DFT results

According to HSE06 on r²SCAN geometries, an O atom (bonded to 1 In, 1 Ga and 1 Zn at 1.92 to 2.10 Å) in non-crystalline InGaZnO4 formed by cooling at 3 kelvin per picosecond (no defects, quench #3) (remark: such values missed their lab check; a learned potential made the glass; the sign means little, as η is near 1) has a C_Q(¹⁷O) of 3.56 MHz.
According to HSE06 ΔSCF on r²SCAN+rVV10 geometries, an O atom (in H3HfO3; bonded to H and Hf; accepting an H bond from O; one of 3 alike) of the adsorbed product of the step O-HfCl(OH)2* + H2O → O-Hf(OH)3* + HCl (earlier: HfCl4 binds at O-H and loses Cl as HCl, then H2O replaces the grafted group's Cl with OH, releasing HCl (twice)) on α-cristobalite SiO2(101) with 4.9 single silanols per nm² (coverage 0.61 per nm²) (remark: not checked against measurements; the product may have lower forms) has a ΔE_B(O 1s) relative to O bound to 2 H in H2O(g) of -2.19 eV.